Computed values

Q: What does LAK on r2SCAN geometries give for an O atom (of a hydroxyl; neighbours Zn at 2.11 Å (which has 5 O), In at 2.24 Å (6 O), Zn at 2.48 Å (5 O); H at 0.988 Å; 0.99 Å from the defect) at interstitial H (charge -1; as a hydroxyl; nearest metals In at 2.5 Å, In at 2.5 Å, In at 2.7 Å, Zn at 2.8 Å and Zn at 2.8 Å) in a-InGaZnO4 cooled at a rate of 3 × 10¹² K/s (remark: such values missed their lab check; a learned potential made the glass; it may ionize in a larger cell; metals trap two of the electrons, and in HSE06 such forms are almost never as stable as charge +1; includes a lasting rearrangement of the glass)?
A: The quadrupole coupling C_Q of ¹⁷O is -5.55 MHz and the field-gradient asymmetry η is 0.61.

Q: What does HSE06 on r2SCAN geometries give for an O atom (bonded to 1 In and 1 Ga at 1.79 to 2.01 Å) in amorphous In-Ga-Zn-O (In:Ga:Zn = 4:2:3) (melt-quench model no. 4, without defects) (remark: such values missed their lab check; a learned potential made the glass; the sign means little, as η is near 1)?
A: The quadrupole coupling C_Q of ¹⁷O is -5.46 MHz.

Task: estimate the LAK on r2SCAN geometries result for an O atom (bonded to 3 In and 1 Ga; 2.59 Å from the defect) at an O vacancy holding one H (charge -1; as H on metal; the missing O was bonded to 4 In; nearest metals In at 1.9 Å, In at 2.0 Å, In at 2.3 Å, In at 2.3 Å and Ga at 3.5 Å) in amorphous In-Ga-Zn-O (In:Ga:Zn = 3:1:2) (remark: such values missed their lab check; a learned potential made the glass; metals trap two of the electrons, and in HSE06 such forms are almost never as stable as charge +1).
Answer: quadrupole coupling C_Q of ¹⁷O -2.34 MHz

Q: What does HSE06 on r2SCAN geometries give for an O atom (bonded to 4 In at 2.11 to 2.33 Å) in amorphous In-Ga-Zn-O (In:Ga:Zn = 4:1:1) (melt-quench model no. 3, without defects) (remark: such values missed their lab check; a learned potential made the glass)?
A: The quadrupole coupling C_Q of ¹⁷O is -1.92 MHz.

Q: What does r2SCAN with semicore states give for an O atom (bonded to 2 In and 1 Ga at 1.84 to 2.12 Å) in amorphous In-Ga oxide (In:Ga = 1:1) (defect-free, quenched sample 3) (remark: such values missed their lab check; a learned potential made the glass)?
A: The quadrupole coupling C_Q of ¹⁷O is 3.75 MHz.

Task: estimate the HSE06 on r2SCAN geometries result for an O atom (bonded to 3 Ga; 3.30 Å from the defect) at interstitial H (charge +1; as a hydroxyl; nearest metals Ga at 2.5 Å, Ga at 2.5 Å, Ga at 2.7 Å, Ga at 3.3 Å and Ga at 3.5 Å) in amorphous oxide of In and Ga in the atomic ratio 1:2 (remark: such values missed their lab check; a learned potential made the glass).
Answer: quadrupole coupling C_Q of ¹⁷O -6.27 MHz

Q: What does LAK on r2SCAN geometries give for an O atom (bonded to 3 In and 1 Ga; 3.83 Å from the defect) at interstitial H (charge -1; as H on metal; nearest metals Ga at 1.8 Å, In at 1.8 Å, In at 2.9 Å, Ga at 3.0 Å and Ga at 3.3 Å) in amorphous oxide of In and Ga in the atomic ratio 2:1 (remark: such values missed their lab check; a learned potential made the glass; usually not the lowest form at this charge)?
A: The quadrupole coupling C_Q of ¹⁷O is -1.35 MHz.

Q: What does LAK on r2SCAN geometries give for an O atom (bonded to 2 Ga and 1 Zn at 1.85 to 2.04 Å) in amorphous In-Ga-Zn oxide (In:Ga:Zn = 1:1:2) (defect-free, quenched sample 6) (remark: such values missed their lab check; a learned potential made the glass)?
A: The quadrupole coupling C_Q of ¹⁷O is 5.49 MHz.

Q: What does LAK on r2SCAN geometries give for an O atom (bonded to 1 In and 2 Zn; 2.77 Å from the defect) at an O vacancy holding one H (charge -1; as H on metal; the missing O was bonded to 3 In; nearest metals In at 2.1 Å, In at 2.1 Å, In at 2.3 Å, In at 3.5 Å and Zn at 3.5 Å) in amorphous In-Zn oxide (In:Zn = 1:5) (remark: such values missed their lab check; a learned potential made the glass; it may ionize in a larger cell; metals trap two of the electrons, and in HSE06 such forms are almost never as stable as charge +1)?
A: The quadrupole coupling C_Q of ¹⁷O is 3.97 MHz.

Task: estimate the r²SCAN result for an O atom (bonded to 2 In and 1 Zn; 2.68 Å from the defect) at an O vacancy holding one H (charge +1; as H on metal; the missing O was bonded to 3 In and 1 Zn; nearest metals Zn at 2.2 Å, In at 2.2 Å, In at 2.3 Å, In at 2.3 Å and Zn at 3.4 Å) in amorphous oxide of In and Zn in the atomic ratio 2:1 (remark: such values missed their lab check; a learned potential made the glass).
Answer: quadrupole coupling C_Q of ¹⁷O 4.09 MHz and field-gradient asymmetry η 0.46

Task: estimate the LAK on r2SCAN geometries result for an O atom (bonded to 3 In; 2.66 Å from the defect) at an O vacancy (charge 0; the missing O was bonded to 4 In; nearest metals In at 1.9 Å, In at 2.0 Å, In at 2.6 Å, In at 2.6 Å and In at 3.6 Å) in amorphous In-Ga-Zn oxide (In:Ga:Zn = 3:1:1) (remark: such values missed their lab check; a learned potential made the glass).
Answer: quadrupole coupling C_Q of ¹⁷O 4.98 MHz

Q: What does r²SCAN give for an O atom (bonded to 2 In and 1 Zn; 2.79 Å from the defect) at interstitial H (charge -1; as a hydroxyl; nearest metals Zn at 2.5 Å, Zn at 2.6 Å, In at 2.7 Å, In at 2.8 Å and Zn at 2.9 Å) in amorphous In-Ga-Zn oxide (In:Ga:Zn = 1:1:4) (remark: such values missed their lab check; a learned potential made the glass; it may ionize in a larger cell; metals trap two of the electrons, and in HSE06 such forms are almost never as stable as charge +1)?
A: The quadrupole coupling C_Q of ¹⁷O is 3.62 MHz and the field-gradient asymmetry η is 0.32.

Task: estimate the HSE06 on r2SCAN geometries result for an O atom (bonded to 1 In, 1 Ga and 1 Zn; 2.84 Å from the defect) at an O vacancy holding two H (charge +2; as one H on metal and a hydroxyl; the missing O was bonded to 1 Ga and 3 Zn; nearest metals Ga at 1.8 Å, Zn at 2.1 Å, Zn at 2.3 Å, Zn at 2.8 Å and Zn at 3.3 Å) in amorphous In-Ga-Zn oxide (In:Ga:Zn = 1:3:6) (remark: such values missed their lab check; a learned potential made the glass; the structure isn't a minimum in HSE06).
Answer: quadrupole coupling C_Q of ¹⁷O 5.67 MHz

Q: What does HSE06 on r2SCAN geometries give for an O atom (bonded to 1 In, 1 Ga and 1 Zn; 2.76 Å from the defect) at an O vacancy (charge 0; the missing O was bonded to 1 In and 2 Ga; nearest metals In at 1.5 Å, Ga at 1.7 Å, Ga at 2.8 Å, Zn at 3.2 Å and Zn at 3.3 Å) in amorphous In-Ga-Zn-O (In:Ga:Zn = 2:1:1) (remark: such values missed their lab check; a learned potential made the glass)?
A: The quadrupole coupling C_Q of ¹⁷O is 5.59 MHz.

Q: What does HSE06 on r2SCAN geometries give for an O atom (bonded to 4 In; 2.88 Å from the defect) at an O vacancy holding one H (charge +1; as H on metal; the missing O was bonded to 4 In; nearest metals In at 2.1 Å, In at 2.1 Å, In at 2.4 Å, In at 2.5 Å and In at 3.6 Å) in amorphous oxide of In and Zn in the atomic ratio 1:1 (remark: such values missed their lab check; a learned potential made the glass)?
A: The quadrupole coupling C_Q of ¹⁷O is 1.58 MHz.